| Compound | Symmetry | Functional | V/N [A^3/atom] |
|---|---|---|---|
| CsLaI4 | Cmc21, orthorhombic | r2SCAN+rVV10 | 50 |